MgZn3Se4 (I-42m), Zn on Se's site by HSE06 hybrid DFT -> charge-state transition level (2+/+) referenced to the VBM 1.59 eV, charge-state transition level (2+/+) under the CBM 1.09 eV, charge-state transition level (+/0) referenced to the VBM 1.71 eV, charge-state transition level (+/0) under the CBM 0.97 eV, charge-state transition level (0/-) referenced to the VBM 2.58 eV, charge-state transition level (0/-) under the CBM 0.10 eV
CaMgSi (Pnma), Al on Mg's site by r2SCAN with HSE06 band edges -> charge-state transition level (+/0) referenced to the VBM 0.28 eV, charge-state transition level (+/0) under the CBM 0.01 eV
TaTe4I (P-1), O on I's site by HSE06 hybrid DFT -> charge-state transition level (+/-) referenced to the VBM 0.22 eV, charge-state transition level (+/-) under the CBM 0.45 eV
BiTeI (P21/m), Te vacancy by HSE06 hybrid DFT (remark: further charges may be stable) -> charge-state transition level (2+/0) referenced to the VBM 0.58 eV, charge-state transition level (2+/0) under the CBM 1.15 eV, charge-state transition level (0/2-) referenced to the VBM 1.25 eV, charge-state transition level (0/2-) under the CBM 0.47 eV
K₂GeAs₂ (Ibam, #72), K self-interstitial (Kᵢ) by r2SCAN+rVV10 with HSE06 band edges -> charge-state transition level (+/0) referenced to the VBM 1.41 eV, charge-state transition level (+/0) under the CBM 0.16 eV
Sr₄As₂O (I4/mmm, #139), C on the As site (C_As) by HSE06 hybrid DFT -> charge-state transition level (+/0) referenced to the VBM 0.53 eV, charge-state transition level (+/0) under the CBM 1.30 eV, charge-state transition level (0/-) referenced to the VBM 1.12 eV, charge-state transition level (0/-) under the CBM 0.71 eV
InGaZnO4 (P2/m), Li on Zn's site next to N on O's site, an ordered alloy by r2SCAN meta-GGA (remark: Li_Zn–N_O(+4) has rearranged away from the named sites; Li_Zn–N_O(+4) may not be converged) -> charge-state transition level (4+/3+) referenced to the VBM -0.28 eV
Ag₆Mo₁₀O₃₃ (P1̄, #2), Ag self-interstitial (Agᵢ) by HSE06 hybrid DFT (remark: further charges may be stable) -> charge-state transition level (+/0) referenced to the VBM 2.58 eV, charge-state transition level (+/0) under the CBM 0.54 eV
CdZnSe₂ (Cm, #8), N on the Se site (N_Se), 2a (0.67, 0, 0.53) by HSE06 hybrid DFT -> charge-state transition level (0/-) referenced to the VBM 0.08 eV, charge-state transition level (0/-) under the CBM 1.77 eV
AgAlSeS (Cc), N on S's site by DD-RSH-CAM (remark: further charges may be stable) -> charge-state transition level (0/-) referenced to the VBM 0.87 eV, charge-state transition level (0/-) under the CBM 2.46 eV
scheelite-type SrZnF₄, H at an interstitial site (Hᵢ) by DD-RSH-CAM -> charge-state transition level (+/-) referenced to the VBM 8.62 eV, charge-state transition level (+/-) under the CBM 3.23 eV
Nb₂PS₁₀ (P2₁2₁2, #18), H at an interstitial site (Hᵢ) by r2SCAN+rVV10 with HSE06 band edges (remark: further charges may be stable) -> charge-state transition level (+/-) referenced to the VBM 0.37 eV, charge-state transition level (+/-) under the CBM 1.99 eV
Li2SnSe3 (Cc), Se vacancy, site 4a at 0.12 0.1 0.37 by HSE06 hybrid DFT (remark: further charges may be stable) -> charge-state transition level (2+/+) referenced to the VBM 0.31 eV, charge-state transition level (2+/+) under the CBM 1.89 eV, charge-state transition level (+/0) referenced to the VBM 0.52 eV, charge-state transition level (+/0) under the CBM 1.69 eV
CaMgSe₂ (R3̄m, #166), Br on the Se site (Br_Se) by r2SCAN with HSE06 band edges -> charge-state transition level (+/0) referenced to the VBM 3.33 eV, charge-state transition level (+/0) under the CBM 0.03 eV
alpha-quartz silica (P3₂21, #154), K at an interstitial site (Kᵢ) by PBE0 (remark: the host may rearrange around K_i(-1)) -> charge-state transition level (+/-) referenced to the VBM 6.98 eV
YAl₃N₄ (Cm, #8), N-on-Al antisite defect (N_Al), 2a (0.75, 0, 0.41) by HSE06 hybrid DFT (remark: further charges may be stable) -> charge-state transition level (+/0) referenced to the VBM 1.13 eV, charge-state transition level (+/0) under the CBM 2.60 eV, charge-state transition level (0/2-) referenced to the VBM 2.42 eV, charge-state transition level (0/2-) under the CBM 1.32 eV, charge-state transition level (2-/3-) referenced to the VBM 2.89 eV, charge-state transition level (2-/3-) under the CBM 0.85 eV
magnesium niobate (Pbcn, #60), F on the O site (F_O), Wyckoff position 8d at (0.08, 0.12, 0.59) by HSE06 hybrid DFT -> charge-state transition level (+/0) referenced to the VBM 3.86 eV, charge-state transition level (+/0) under the CBM 1.45 eV, charge-state transition level (0/-) referenced to the VBM 4.20 eV, charge-state transition level (0/-) under the CBM 1.11 eV
GeIrSe (P21), O on Se's site, site 2a at 0.34 0.26 0.94 by HSE06 hybrid DFT (remark: further charges may be stable) -> charge-state transition level (0/2-) referenced to the VBM 1.22 eV, charge-state transition level (0/2-) under the CBM 0.13 eV
Ba₂YGaTe₅ (Cmc2₁, #36), K on the Ba site (K_Ba), 4a (0, 0.13, 0.36) by r2SCAN+rVV10 with HSE06 band edges (remark: further charges may be stable) -> charge-state transition level (0/-) referenced to the VBM 0.19 eV, charge-state transition level (0/-) under the CBM 0.89 eV
monoclinic HfO2 (P21/c), S on O's site next to Zr on Hf's site by r2SCAN meta-GGA -> charge-state transition level (4+/2+) referenced to the VBM 0.64 eV, charge-state transition level (2+/0) referenced to the VBM 1.23 eV, charge-state transition level (0/-) referenced to the VBM 4.50 eV
BeCdGe₂P₄ (I4̄, #82), C on the P site (C_P) by r2SCAN with HSE06 band edges -> charge-state transition level (0/-) referenced to the VBM 0.04 eV, charge-state transition level (0/-) under the CBM 1.68 eV
lithium orthoantimonate (P2/c, #13), Cl on the O site (Cl_O), Wyckoff site 4g, x = 0.26, y = 0.14, z = 0.02 by HSE06 hybrid DFT -> charge-state transition level (+/-) referenced to the VBM 4.26 eV, charge-state transition level (+/-) under the CBM 0.89 eV
Ag₂GaAlSe₄ (I4̄, #82), Ni on the Ga site (Ni_Ga) by r2SCAN+rVV10 with HSE06 band edges -> charge-state transition level (0/-) referenced to the VBM 0.82 eV, charge-state transition level (0/-) under the CBM 1.06 eV
BTO (C222₁, #20), Ti-site vacancy (V_Ti), Wyckoff position 8c at (0.02, 0.33, 0.85) by r2SCAN with HSE06 band edges (remark: further charges may be stable) -> charge-state transition level (2+/+) referenced to the VBM 0.55 eV, charge-state transition level (2+/+) under the CBM 3.05 eV, charge-state transition level (+/0) referenced to the VBM 0.82 eV, charge-state transition level (+/0) under the CBM 2.78 eV, charge-state transition level (0/4-) referenced to the VBM 1.07 eV, charge-state transition level (0/4-) under the CBM 2.53 eV